Computed values

At the r²SCAN level, a (100) film of KAlF4 (about 7 Å thick (on the ordered crystal's own axes), with Br for the outermost F) shows an electron affinity of 2.1 eV.

According to HSE06@PBE, a two-dimensional crystal of Bi<sub>3</sub>SbTe<sub>6</sub> (Pm, #6) (1L) has an electron affinity of 4.2 eV.